Task: estimate the r²SCAN result for a neutral Se-on-As antisite in Ba4AsSe2 (P21/m) (28-atom cell).
Answer: average nearest-neighbor outward relaxation at the defect site 0.035 angstrom and maximum host-atom displacement Δr_max 0.293 angstrom

Task: estimate the rVV10 result for Ta substituting for V (6-fold site) in Mo2V2STe7 (P3m1) (1 in 6).
Answer: a 3.586 angstrom, lattice constant c 27.67 angstrom, doped-site bond distance d_avg, averaged over the 6 nearest neighbours 2.797 angstrom and change in cell volume per atom 0.714 %

Task: estimate the GGA-PBEsol result for a neutral Sc-on-Ga antisite in Sc4Ru2GaSn (R-3m) (32-atom supercell, referenced to the pure elements).
Answer: defect formation enthalpy ΔH_f 1.95 eV

Task: estimate the GGA-PBEsol result for V2GaC (R3m) (remark: without LO-TO splitting).
Answer: highest Γ-point phonon frequency 718 1/cm

Task: estimate the GGA-PBEsol result for V3W3Mo2 (Immm).
Answer: mean atomic volume 14.5 A^3/atom

Task: estimate the r²SCAN result for a Bi atom occupying a Sb lattice site in Ga4P3Sb (Amm2) (1-in-4 replacement).
Answer: ΔE_sub 0.76 eV

Q: What does PBEsol+DMFT give for the (110) surface of TiAuZn2 (Fm-3m) (4.4 Å film)?
A: The maximum PM-phase persistent d-shell moment is 0.728 μ_B, the maximum instantaneous local moment of a d shell is 1.903 μ_B and the m*/m_band is 1.584.

Q: What does PET-OMat-S (machine-learned potential) give for a neutral Cr vacancy (site 2 of 2) in NbMoCr2C2 (P4mm) (24-atom supercell, referenced to the pure elements)?
A: The defect formation enthalpy ΔH_f is 2.14 eV.